DFT results

DFT-r2SCAN run on a-InGaZnO4 cooled at a rate of 270 × 10¹² K/s, O atom (bonded to 1 In, 1 Ga and 2 Zn; 2.82 Å from the defect) at an O vacancy (charge 0; the missing O was bonded to 2 In and 2 Zn; nearest metals Zn at 1.5 Å, Zn at 1.9 Å, In at 1.9 Å, In at 2.4 Å and Ga at 3.5 Å) (remark: not checked against measurements; a learned potential made the glass; with the core hole its sign may differ) finished: initial-state chemical shift of the O 1s binding energy from its mean in the defect-free film = 0.20 eV, initial-state O 1s core-level shift (CLS) from the same atom's binding energy in the pristine structure = 0.14 eV